{"formula": "monoclinic hafnium oxide", "case": "complex of an oxygen vacancy and magnesium substituting for hafnium, charge +1, spin 1/2, on the O site with 3 Hf at a mean 2.08 Å, about C1 symmetry, nucleus: Hf with 7 O at 2.04 to 2.28 Å, 2.28 Å from the atom with the most spin", "xc": "r2SCAN on HSE06 geometries", "remark": "this charge is never the stable one", "atomic spin population (Voronoi partitioning) [electrons]": -0.010}
{"formula": "beta-silicon nitride", "sg": "No. 176", "case": "complex of oxygen substituting for nitrogen and magnesium substituting for silicon, charge 0, spin 1/2, on the N site with 3 Si at a mean 1.74 Å, about C1 symmetry, nucleus: Si with 4 N at 1.72 to 1.74 Å, 1.74 Å from the atom with the most spin, the lower in isotropic coupling's size of 2 such", "xc": "r2SCAN on HSE06 geometries", "atomic spin population (Voronoi partitioning) [electrons]": 0.003}
{"formula": "monoclinic zirconia", "case": "silicon substituting for zirconium, charge -1, spin 1/2, about C1 symmetry, nucleus: Si with 3 O at 1.66 to 1.69 Å, part of the defect and with the most spin", "xc": "r2SCAN on HSE06 geometries", "atomic spin population (Voronoi partitioning) [electrons]": 0.609}
{"formula": "diamond cubic Si", "sg": "Fd-3m", "case": "Al on Si's site next to Zn on Si's site, charge 0, spin 1/2, about Cs symmetry, nucleus: Si with 3 Si at 2.34 to 2.37 Å and 1 Al at 2.41 Å, 4.52 Å from the atom with the most spin, mean of 2 alike", "xc": "r2SCAN on HSE06 geometries", "remark": "the cell is far too small for this state", "atomic spin population (Voronoi partitioning) [electrons]": 0.022}
{"formula": "zinc-blende SiGe", "case": "iron interstitial, an ordered alloy, charge 0, spin 1, about Td symmetry, nucleus: Si with 4 Ge at 2.39 to 2.40 Å, 4.61 Å from the atom with the most spin, mean of 12 alike", "xc": "r2SCAN on HSE06 geometries", "atomic spin population (Voronoi partitioning) [electrons]": 0.003}
{"formula": "alpha-quartz silica", "sg": "No. 154", "case": "complex of phosphorus substituting for silicon and carbon substituting for silicon, charge 0, spin 1/2, about C1 symmetry, nucleus: Si with 4 O at 1.61 to 1.62 Å, 2.89 Å from the atom with the most spin", "xc": "r2SCAN on HSE06 geometries", "remark": "this charge is never the stable one", "atomic spin population (Voronoi partitioning) [electrons]": 0.014}
{"formula": "sapphire (alumina)", "case": "complex of an aluminum vacancy and carbon substituting for aluminum, charge 0, spin 1, about C1 symmetry, nucleus: C with 3 O at 1.28 to 1.29 Å, part of the defect, 6.52 Å from the atom with the most spin", "xc": "r2SCAN on HSE06 geometries", "remark": "the ground state is unsure", "atomic spin population (Voronoi partitioning) [electrons]": -0.001}
{"formula": "C-type yttrium oxide", "case": "fluorine substituting for oxygen, charge 0, spin 1/2, about C1 symmetry, nucleus: Y with 6 O at 2.24 to 2.37 Å, 3.67 Å from the atom with the most spin", "xc": "DD-PBE0 on HSE06 geometries", "remark": "this charge is never the stable one", "atomic spin population (Voronoi partitioning) [electrons]": 0.132}
{"formula": "4H-silicon carbide", "case": "iron interstitial, 4H polytype, charge -1, spin 1/2, about C1 symmetry, nucleus: C with 4 Si at 1.78 to 1.94 Å and 1 Fe at 2.02 Å, 2.02 Å from the atom with the most spin", "xc": "r2SCAN on HSE06 geometries", "atomic spin population (Voronoi partitioning) [electrons]": 0.003}
{"formula": "rutile TiO2", "sg": "P42/mnm", "case": "Cu on Ti's site, charge +2, spin 5/2, about C1 symmetry, nucleus: Cu with 6 O at 1.95 to 1.97 Å, part of the defect and with the most spin", "xc": "r2SCAN on HSE06 geometries", "remark": "a lower, rearranged state exists", "atomic spin population (Voronoi partitioning) [electrons]": 1.032}
{"formula": "sinoite (disilicon dinitride oxide)", "case": "aluminum substituting for silicon, charge 0, spin 1/2, about C1 symmetry, nucleus: Si with 1 O at 1.61 Å and 3 N at 1.71 to 1.76 Å, 1.76 Å from the atom with the most spin, mean of 2 alike", "xc": "r2SCAN on HSE06 geometries", "atomic spin population (Voronoi partitioning) [electrons]": -0.006}
{"formula": "HfZrO₄ (HZO)", "sg": "No. 7", "case": "titanium substituting for hafnium, polar orthorhombic phase, Hf and Zr in alternate (001) planes, charge +1, spin 1/2, about C1 symmetry, nucleus: Hf with 7 O at 2.09 to 2.24 Å, 2.13 Å from the atom with the most spin", "xc": "DD-PBE0 on HSE06 geometries", "remark": "a lower, rearranged state exists", "atomic spin population (Voronoi partitioning) [electrons]": -0.007}
{"formula": "InGaZnO₄ (IGZO)", "sg": "No. 10", "case": "complex of an indium vacancy and tungsten substituting for indium, Ga and Zn ordered in rows, charge +2, spin 1, on the In site with 6 O at a mean 2.19 Å and the In site with 6 O at a mean 2.19 Å, about C2 symmetry, nucleus: O with 2 Ga at 1.87 to 2.20 Å and 2 Zn at 1.97 Å, 2.94 Å from the atom with the most spin, mean of 2 alike", "xc": "r2SCAN on HSE06 geometries", "atomic spin population (Voronoi partitioning) [electrons]": 0.054}
{"formula": "hexagonal lanthanum oxide", "sg": "No. 164", "case": "aluminum substituting for lanthanum, charge -1, spin 1/2, about Cs symmetry, nucleus: La with 7 O at 2.37 to 2.83 Å, 3.9 Å from the atom with the most spin", "xc": "PBEsol on HSE06 geometries", "remark": "the cell is far too small for this state", "atomic spin population (Voronoi partitioning) [electrons]": 0.058}
{"formula": "cubic gallium arsenide", "case": "complex of a gallium vacancy and nitrogen substituting for arsenic, charge -1, spin 1, about Cs symmetry, nucleus: Ga with 4 As at 2.44 to 2.47 Å, 2.44 Å from the atom with the most spin, mean of 2 alike", "xc": "r2SCAN on HSE06 geometries", "atomic spin population (Voronoi partitioning) [electrons]": 0.011}
{"formula": "cubic diamond (carbon)", "case": "complex of a carbon vacancy and a carbon vacancy, charge 0, spin 1, about C2 symmetry, nucleus: C with 3 C at 1.50 to 1.51 Å, 2.64 Å from the atom with the most spin, mean of 2 alike", "xc": "r2SCAN on HSE06 geometries", "remark": "the ground state is unsure; may be spin-contaminated", "atomic spin population (Voronoi partitioning) [electrons]": -0.307}